amorphous In-Ga-O with In:Ga = 1:5, Ga atom (bonded to 4 O; 3.69 Å from the defect) at an O vacancy (charge 0; the missing O was bonded to 3 Ga; nearest metals Ga at 1.4 Å, Ga at 1.7 Å, Ga at 2.8 Å, Ga at 3.1 Å and Ga at 3.3 Å) | HSE06 on r2SCAN geometries (remark: such values missed their lab check; a learned potential made the glass; includes a lasting rearrangement of the glass) | ⁷¹Ga quadrupolar coupling constant C_Q 14.4 MHz
amorphous Ga-Zn-O with Ga:Zn = 5:1, Ga atom (bonded to 4 O; 2.81 Å from the defect) at an O vacancy holding one H (charge +1; as H on metal; the missing O was bonded to 2 Ga and 1 Zn; nearest metals Ga at 1.6 Å, Zn at 2.3 Å, Ga at 2.8 Å, Ga at 2.8 Å and Ga at 3.2 Å) | HSE06 on r2SCAN geometries (remark: such values missed their lab check; a learned potential made the glass) | ⁷¹Ga quadrupolar coupling constant C_Q 30.0 MHz
amorphous In-Ga-Zn oxide (In:Ga:Zn = 2:3:1), Ga atom (bonded to 4 O; 2.40 Å from the defect) at interstitial H (charge -1; as H on metal; nearest metals Ga at 1.5 Å, Ga at 2.4 Å, Ga at 2.8 Å, Ga at 3.1 Å and Ga at 3.3 Å) | HSE06 on r2SCAN geometries (remark: such values missed their lab check; a learned potential made the glass; usually not the lowest form at this charge; includes a lasting rearrangement of the glass) | ⁷¹Ga quadrupolar coupling constant C_Q 19.8 MHz
amorphous In-Ga-Zn oxide (In:Ga:Zn = 1:4:1), Ga atom (bonded to 5 O; 3.46 Å from the defect) at an O vacancy (charge 0; the missing O was bonded to 3 Ga; nearest metals Ga at 1.5 Å, Ga at 1.6 Å, Ga at 2.6 Å, Ga at 3.5 Å and Zn at 3.5 Å) | LAK on r2SCAN geometries (remark: such values missed their lab check; a learned potential made the glass) | ⁷¹Ga quadrupolar coupling constant C_Q -15.4 MHz